Computed values

crystal & case & method & Wiberg bond order from Mo to the ligand's phenolic O & Wiberg bond order between molybdenum and the coordinated ring nitrogen & smallest Mo–O Wiberg index among the oxo groups & highest Mo–oxo Wiberg bond order & Mo–OH Wiberg bond index \\
\hline
[MoO₃(C₉H₆NO)(OH)]²⁻(aq) & distorted octahedral, singlet, ligand bound by 1 phenolic O and 1 ring N; ligand, in any protonation state: 8-hydroxyquinolinate & ωB97M-V/SMD//B3LYP-D4 with no outer waters & 0.31 & 0.21 & 1.41 & 1.46 & 0.44 \\